NiTi2S4 (C2/m)
functional: r²SCAN
atomic volume: 16.3 Å3/atom